Calculated properties

4H-silicon carbide, hafnium on the carbon site (Hf_C), substitutional site 2b, coordination number 4 with Si ligands, mean bond length at the site 1.88 Å
functional: DD-RSH-CAM
distance from the Hf atom to its nearest neighbour, C (charge +3): 2.18 Å
displacement of the Hf atom from the lattice site (charge +3): 1.54 Å
distance from the Hf atom to its nearest neighbour, C (charge +2): 2.18 Å
displacement of the Hf atom from the lattice site (charge +2): 1.50 Å
distance from the Hf atom to its nearest neighbour, C (charge +1): 2.23 Å
displacement of the Hf atom from the lattice site (charge +1): 1.45 Å

gas-phase reaction As(OiPr)3 + H2O → As(OH)(OiPr)2 + iPrOH
functional: transition-state theory on ωB97M(2)//PBE0-D3(BJ)
remark: not checked against measurements; the barrier from the reactants' complex may be much higher
log10 of the rate per molecule in s⁻¹ under 100 Pa of the co-reactant (200 °C): -9.7
log10 of the rate per molecule in s⁻¹ under 100 Pa of the co-reactant (300 °C): -7.7
log10 of the rate per molecule in s⁻¹ under 100 Pa of the co-reactant (400 °C): -6.3

gas-phase dissociative electron attachment e⁻ + ZnMe(OH) → ZnMe + OH⁻
functional: CCSD(T)//ωB97X-D3(BJ)
remark: not checked against measurements
thermochemical threshold energy at 0 K: 2.73 eV

Ir(111) surface, no adsorbates or surface termination groups, reaction C5H5* + H* → CpH (ligand's removal by adsorbed hydrogen; following CpH → C5H5* + H*), lateral cell area of 1.02 nm²
functional: transition-state theory on r2SCAN+rVV10
remark: not checked against measurements; the products lie above the transition state
log10 of the rate constant of crossing the barrier in s⁻¹ (100 °C): 1.1
log10 of the rate constant of crossing the barrier in s⁻¹ (200 °C): 3.6
log10 of the rate constant of crossing the barrier in s⁻¹ (300 °C): 5.3
log10 of the rate constant of crossing the barrier in s⁻¹ (400 °C): 6.4

an O vacancy near the interface of amorphous HfO2 on amorphous InGa3Zn2O8, 2.6 Å into the amorphous InGa3Zn2O8 from interface 2, at a site bonded to 1 Ga + 1 In + 1 Zn, Fermi level at the VBM of amorphous InGa3Zn2O8, against O2 molecules
functional: HISS
remark: one site in one model; not converged with the cell's size; a lower structure may be missing; not checked against measurements
formation energy (charge +2): -2.98 eV

HCHO* -> CH2* + O* on IrSi(011) with Si termination, in the b < a < c setting
functional: harmonic transition-state theory on RPBE//rev-vdW-DF2
log10 of the forward rate constant in s⁻¹ (200 °C): 1.1
log10 of the forward rate constant in s⁻¹ (300 °C): 3.2
log10 of the forward rate constant in s⁻¹ (400 °C): 4.8
log10 of the backward rate constant in s⁻¹ (300 °C, per site at unit coverages): 6.6
log10 of the reaction probability per collision from the gas (300 °C): -4.6

reaction Mo(C6H6)* + O* → Mo* + cyclo[CH(O)CHCHCHCHCH]* on Mo(110)
functional: harmonic transition-state theory on RPBE//rev-vdW-DF2
remark: only an estimate, as no saddle converged
log10 of the forward rate constant in s⁻¹ (200 °C, per site at unit coverages): -9.5
log10 of the forward rate constant in s⁻¹ (300 °C, per site at unit coverages): -5.6
log10 of the forward rate constant in s⁻¹ (400 °C, per site at unit coverages): -2.9
log10 of the backward rate constant in s⁻¹ (300 °C, per site at unit coverages): 11.0

clean (100)-oriented TiN surface, reaction Ru(tmm)(CO)3 → Ru(tmm)(CO)2* + CO* (Ru(tmm)(CO)3 = tricarbonyl(trimethylenemethane)ruthenium) at a full inhibitor layer of ethanol (bound by EtOH → C2H5O* + ½ H2; 6.7 per nm²), 1.78 nm² supercell, gas pressure 10 Pa
functional: transition-state theory on r2SCAN+rVV10
remark: not checked against measurements; with estimated vibrations
log10 of the reverse rate constant in s⁻¹ (250 °C): 0.2

amorphous In-Zn oxide (In:Zn = 5:1), O atom (bonded to 2 In and 1 Zn; 3.44 Å from the defect) at interstitial H (charge +1; as a hydroxyl; nearest metals In at 2.4 Å, In at 2.5 Å, In at 2.6 Å, In at 2.8 Å and In at 3.3 Å)
functional: LAK on r2SCAN geometries
remark: such values missed their lab check; a learned potential made the glass
quadrupole coupling C_Q of ¹⁷O: 3.89 MHz

a-Si:H with 10 at.% H (H12Si108 model), one H2 molecule, static geometry at the minimum-energy site of one simulation cell, centre 2.32 Å from the closest atom of the guest-free glass, closest contact H···H = 2.17 Å
functional: r2SCAN+rVV10
remark: a learned potential made the glass
harmonic wavenumber of the guest with the glass held still (highest mode): 4280 cm-1
harmonic wavenumber of the guest with the glass held still (2nd highest mode): 380 cm-1
harmonic wavenumber of the guest with the glass held still (3rd highest mode): 210 cm-1
harmonic wavenumber of the guest with the glass held still (4th highest mode): 190 cm-1
harmonic wavenumber of the guest with the glass held still (5th highest mode): 130 cm-1

reaction Ru(PhEt)(chd)(g) + 2 H2(g) → Ru(s) + C6H6(g) + 4 C2H4(g), PhEt: ethylbenzene, chd: 1,3-cyclohexadiene
functional: ωB97M(2) with measured sublimation enthalpies
remark: the same calculation in ωB97M-V missed its lab check
reaction enthalpy at 298 K: 1.54 eV

low-density amorphous InGaZnO4 (5.53 g/cm³), O atom (bonded to 1 In and 2 Ga; 3.08 Å from the defect) at an O vacancy holding two H (charge +2; as one H on metal and a hydroxyl; the missing O was bonded to 1 Ga and 2 Zn; nearest metals Ga at 2.1 Å, Zn at 2.2 Å, Zn at 2.5 Å, Zn at 3.3 Å and Ga at 3.9 Å)
functional: LAK on r2SCAN geometries
remark: such values missed their lab check; a learned potential made the glass
quadrupole coupling C_Q of ¹⁷O: 5.12 MHz

oxygen interstitial (O_i) in amorphous In-Ga oxide with In:Ga = 3:1, at a site where it rests at charge 0 as a peroxide ion, with O bonded to In at 2.13 Å, In at 2.32 Å, In at 2.38 Å, and O bonded to In at 2.14 Å, In at 2.15 Å, Fermi level at the conduction band minimum, against ½O2
functional: DD-PBE0
remark: a learned potential made the glass; not checked against measurements, and a related check on crystals missed; a single hole may be bound too weakly; one site in one model; includes a lasting rearrangement of the glass
formation energy (charge -1): 0.24 eV

gas-phase dissociative ionization e⁻ + SiHMe(OEt) → SiMe(OEt)⁺ + H + 2 e⁻
functional: CCSD(T)//ωB97X-D3(BJ)
remark: not checked against measurements
thermochemical threshold energy at 0 K: 10.13 eV

F on O's site in amorphous In-Ga oxide (In:Ga = 1:2), charge +1, as a fluoride ion, with F bonded to Ga at 1.92 Å, Ga at 2.01 Å, In at 2.48 Å
functional: r²SCAN
remark: a learned potential made the glass
highest harmonic wavenumber of the defect's atoms, with the host held: 493 cm-1
Bader charge of that F: -0.80 e

Si(001)-(2×1) with no spectator adsorbates around the reaction site, reaction AsHC(CH3)3* → AsH* + H* + CH2C(CH3)2(g) (β-hydride elimination; the group's β H atom goes to a surface Si atom that is two bonds from its site) at the two atoms of one dimer (Si-AsHC(CH3)3 and Si-H), lateral cell area of 2.36 nm²
functional: RPBE//r2SCAN+rVV10
remark: not checked against measurements; a bare dimer is flat rather than buckled in some state
reaction energy (to the separated products): 0.38 eV
reaction energy (to the adsorbed products, before desorption): 0.55 eV
desorption energy of the gaseous product: -0.18 eV

rutile germanium dioxide in P42/mnm, silver on the germanium site (Ag_Ge), most stable geometry for each charge state
functional: HSE06
remark: not checked against measurements
lowest principal value of the elastic dipole (positive if it expands the crystal) (charge +1, Fermi level at the valence band top): 5.4 eV
middle principal value of the elastic dipole (positive if it expands the crystal) (charge +1, Fermi level at the valence band top): 8.6 eV
highest principal value of the elastic dipole (positive if it expands the crystal) (charge +1, Fermi level at the valence band top): 12.4 eV

pair of neutral K and Lu atoms in vacuum, best candidate found for the electronic ground state
functional: scalar-relativistic r2SCAN
highest occupied orbital energy (0.3 Å apart): -3.51 eV
highest occupied orbital energy (0.35 Å apart): -3.55 eV
highest occupied orbital energy (0.4 Å apart): -3.25 eV
highest occupied orbital energy (0.45 Å apart): -3.94 eV
highest occupied orbital energy (0.5 Å apart): -3.89 eV
highest occupied orbital energy (0.6 Å apart): -3.86 eV

otherwise clean Si(001)-2×1, reaction BH2* → BH* + H* (decomposition of an adsorbed fragment; the group's H moves to a surface Si atom that is three or more bonds from its site, and its B atom bonds to a surface Si atom that is two bonds from its site) at the two atoms of one dimer (Si-BH2 and Ge-H), 2.36 nm² cell
functional: RPBE//r2SCAN+rVV10
remark: not checked against measurements; the starting surface may have a lower form
reaction energy: -0.80 eV

(Ca, Hf)-codoped w-AlN with Ca on 16.7% and Hf on 16.7% of cation sites, (0001) epitaxial film, +3% biaxial strain, alloy modeled by one Al32Ca8Hf8N48 SQS
functional: r2SCAN+rVV10
effective coordination number of N: 3.5
mean bond length of N: 1.968 Å

amorphous SiO2 with 4.1 OH per nm², reaction O-H* + MoOCl4 → O-MoOCl3* + HCl at a full inhibitor layer of ethanol (bound by EtOH + OH* → C2H5O* + H2O; 3.4 per nm²), 1.45 nm² cell, gas at 10 Pa
functional: transition-state theory on rev-vdW-DF2//r2SCAN+rVV10
remark: not checked against measurements; one patch of a glass that a learned potential made; the slab has a lower form; with estimated vibrations
log10 of the net rate per site in s⁻¹, ignoring competing reactions (250 °C): -13.0
log10 of the net rate per site in s⁻¹, ignoring competing reactions (400 °C): -10.3
log10 of the net rate per site in s⁻¹, ignoring competing reactions (550 °C): -8.6

clean p(2×2)-reconstructed Ge(100) surface with asymmetric dimers, band of the Ge-Cl stretch of Cl bonded to Ge (one mode per cell) at the reacting site after the step HfCl4 → HfCl3* + Cl*, A_cell = 1.3 nm²
functional: rev-vdW-DF2
remark: not checked against measurements; the product may have lower forms
infrared intensity (per cell, field normal to the surface): 4.7 km/mol

Si(OEt)4 adsorbed on a free monolayer of h-BN, coverage 0.74 per nm², intact
functional: r2SCAN+rVV10
shortest nonbonded distance from adsorbate O to surface B: 3.08 Å
largest change in Si-O bond length on adsorption: 0.010 Å

antipolar Pbca-ZrO2 with 3.12% of the host cations replaced by barium and 1.56% of the oxygen sites left vacant to compensate, in-plane cell vectors of the polar phase's (001) plane scaled by -2% biaxial strain, own orientation of lowest energy, one special quasi-random Zr31BaO63 cell
functional: LDA
remark: not checked against measurements
energy relative to the polar Pca21 film: -42.2 meV per formula unit